compound & space group & case & theory & result \\
\hline
Pb₂HfNbO₆ & P4/mmm, #123 & - & r2SCAN & electronic density of states near the Fermi level (within about 0.2 eV) 0.361 states/eV per atom \\
CuPbVF7 & C2 & - & r2SCAN & largest on-site spin moment 1.830 Bohr magnetons \\
CoAuSn₈ & C222, #21 & - & MACE-MPA-0 (machine-learned potential) & bulk modulus 56 GPa \\
Co3Zn2 & R-3m & spins ferromagnetic & LDA & electronic density of states near the Fermi level (within about 0.4 eV) 1.043 states/eV per atom; near-EF spin polarization -48.38 %; largest on-site spin moment 1.472 Bohr magnetons \\